[r2SCAN with HSE06 band edges] HfMo2 on α-Ga2O3(11-20) (remark: this method failed its lab check): n-type Schottky barrier = -0.22 eV, p-type Schottky barrier = 4.84 eV
[r2SCAN+rVV10 with HSE06 band edges] P-3m1 ZrS2(0001) contacted by I4/mmm WSi2(001) (remark: this method failed a lab check: a barrier's change between two metals on one substrate): n-type Schottky barrier = 0.21 eV, p-type Schottky barrier = 1.46 eV